Simulation summary

At the ωB97M-V//ωB97X-D3(BJ) level, gaseous MoO2(NH2)(iPr-amd) (name: amido(N,N'-diisopropylacetamidinato)dioxomolybdenum) shows a Mo 4d share of the extra electron's orbital in the relaxed anion of 64 %, a O 2p share of the extra electron's orbital in the relaxed anion of 19 %, a share of the extra electron's orbital in the relaxed anion that lies outside the free atoms' occupied shells of 5 % and a root-mean-square radius of the extra electron's orbital in the relaxed anion of 1.6 Å.